[HSE] strontium bismuth arsenide (SrBiAs) (Cmcm, orthorhombic), (001) facet, d_slab = 8.7 Å: calculated band gap = 0.00 eV
[r2SCAN+D4] In3GaPAs3 (P3m1, trigonal): volume = 26.1 Å³/atom
[GGA-PBEsol] lead cadmium mercury selenide (PbCd2Hg2Se5) (P1, triclinic), v_{Se}× defect (next to 1 Cd, 1 Hg and 2 Pb), 30-site supercell, all Δμ = 0 relative to the elemental phases: defect formation energy = 1.17 eV
[optB86b-vdW] Pb3Sn3Se2Te4 (Cm, monoclinic), v_{Pb}× defect (site 1 of 3), 36-site supercell, all Δμ = 0 relative to the elemental phases (remark: doubtful: it includes the strain energy of another functional's geometry): defect formation energy = 1.42 eV